DFT results

Task: estimate the PBEsol result for tetragonal LiBeAs in P4/nmm, tetragonal.
Answer: Voigt–Reuss–Hill shear modulus 36.83 GPa, Young's modulus (Voigt–Reuss–Hill average) 90.78 GPa, elastic stiffness coefficient c11 158.9 GPa, elastic stiffness coefficient c12 5.99 GPa and elastic stiffness coefficient c13 21.91 GPa

Task: estimate the PET-OMAD-S (machine-learned potential) result for tetragonal BaZn2Si2 in I4/mmm, tetragonal.
Answer: Voigt–Reuss–Hill shear modulus 44.98 GPa, Young's modulus (Voigt–Reuss–Hill average) 110.0 GPa, elastic stiffness coefficient c11 111.3 GPa, elastic stiffness coefficient c12 35.74 GPa, elastic stiffness coefficient c13 46.82 GPa and elastic stiffness coefficient c33 116.1 GPa

Task: estimate the PET-OMat-S (machine-learned potential) result for trigonal HfTa2C3 in P-3m1, trigonal.
Answer: Voigt–Reuss–Hill shear modulus 189.5 GPa, Young's modulus (Voigt–Reuss–Hill average) 464.3 GPa, elastic stiffness coefficient c11 520.7 GPa, elastic stiffness coefficient c12 145.2 GPa, elastic stiffness coefficient c13 176.8 GPa and elastic stiffness coefficient c33 493.9 GPa

Task: estimate the PBEsol result for zinc blende ZnTe.
Answer: Voigt–Reuss–Hill shear modulus 24.17 GPa, Young's modulus (Voigt–Reuss–Hill average) 62.78 GPa, elastic stiffness coefficient c11 72.90 GPa, elastic stiffness coefficient c12 41.44 GPa, elastic stiffness coefficient c44 32.24 GPa and largest normal-mode wavenumber at the simulation cell's Brillouin-zone center 185.4 1/cm
Experiment gives ZnTe (F-43m) a shear modulus of 23.5 GPa, a Young's modulus of 60 GPa (polycrystal, 298 K), a C11 of 72.2 GPa (cubic), a C12 of 40.7 GPa (300 K) and a C44 of 30.8 GPa (cubic).

Q: What does PBEsol give for tetragonal ordered Mg0.5Cd0.5O in P4/mmm, tetragonal?
A: The Voigt–Reuss–Hill shear modulus is 70.46 GPa, the Young's modulus (Voigt–Reuss–Hill average) is 182.8 GPa, the largest normal-mode wavenumber at the simulation cell's Brillouin-zone center is 495.2 1/cm, the excess enthalpy over a mechanical mixture of Fm-3m CdO and Fm-3m MgO is 137.6 meV atom⁻¹, the Poisson's ratio (Hill) is 0.298 and the polycrystalline longitudinal sound velocity is 6.361 km s⁻¹.

Q: What does PBEsol give for rhombohedral LuBS3 in R-3c, rhombohedral?
A: The Voigt–Reuss–Hill shear modulus is 28.26 GPa, the Young's modulus (Voigt–Reuss–Hill average) is 75.13 GPa, the elastic stiffness coefficient c11 is 132.7 GPa, the elastic stiffness coefficient c12 is 65.82 GPa and the elastic stiffness coefficient c13 is 54.91 GPa.

Task: estimate the PET-OMAD-S (machine-learned potential) result for cubic Na4H3F in Pm-3m, cubic.
Answer: Voigt–Reuss–Hill shear modulus 23.89 GPa, Young's modulus (Voigt–Reuss–Hill average) 56.12 GPa, largest normal-mode wavenumber at the simulation cell's Brillouin-zone center 851.2 1/cm, excess enthalpy over a mechanical mixture of Fm-3m NaF and Fm-3m NaH 0.747 meV atom⁻¹, Poisson's ratio (Hill) 0.175 and polycrystalline longitudinal sound velocity 5.851 km s⁻¹

Q: What does MACE-MPA-0 (machine-learned potential) give for tetragonal TiVC2 in P4/mmm, tetragonal?
A: The Voigt–Reuss–Hill shear modulus is 195.4 GPa, the Young's modulus (Voigt–Reuss–Hill average) is 485.5 GPa, the elastic stiffness coefficient c11 is 570.5 GPa, the elastic stiffness coefficient c12 is 240.0 GPa, the elastic stiffness coefficient c13 is 133.8 GPa and the elastic stiffness coefficient c33 is 671.9 GPa.

Q: What does PET-OMAD-S (machine-learned potential) give for tetragonal TiSiRu2 in P4/mmm, tetragonal?
A: The Voigt–Reuss–Hill shear modulus is 136.8 GPa, the Young's modulus (Voigt–Reuss–Hill average) is 345.5 GPa, the largest normal-mode wavenumber at the simulation cell's Brillouin-zone center is 323.7 1/cm, the excess enthalpy over a mechanical mixture of Pm-3m TiRu and Pm-3m SiRu is -132.1 meV atom⁻¹, the Poisson's ratio (Hill) is 0.263 and the polycrystalline longitudinal sound velocity is 6.937 km s⁻¹.

Task: estimate the PET-OMAD-S (machine-learned potential) result for tetragonal SrCd2Si2 in I4/mmm, tetragonal.
Answer: Voigt–Reuss–Hill shear modulus 27.18 GPa, Young's modulus (Voigt–Reuss–Hill average) 70.90 GPa, elastic stiffness coefficient c11 93.77 GPa, elastic stiffness coefficient c12 33.44 GPa, elastic stiffness coefficient c13 48.62 GPa and elastic stiffness coefficient c33 96.57 GPa

Task: estimate the PET-OMAD-S (machine-learned potential) result for cubic Mg3PbS4 in Pm-3m, cubic.
Answer: Voigt–Reuss–Hill shear modulus 40.89 GPa, Young's modulus (Voigt–Reuss–Hill average) 102.0 GPa, largest normal-mode wavenumber at the simulation cell's Brillouin-zone center 263.8 1/cm, excess enthalpy over a mechanical mixture of Fm-3m PbS and Fm-3m MgS 139.0 meV atom⁻¹, Poisson's ratio (Hill) 0.248 and polycrystalline longitudinal sound velocity 5.359 km s⁻¹

Q: What does PBEsol give for rock salt barium selenide?
A: The Voigt–Reuss–Hill shear modulus is 22.79 GPa, the Young's modulus (Voigt–Reuss–Hill average) is 57.55 GPa, the elastic stiffness coefficient c11 is 93.53 GPa, the elastic stiffness coefficient c12 is 13.78 GPa and the elastic stiffness coefficient c44 is 15.39 GPa.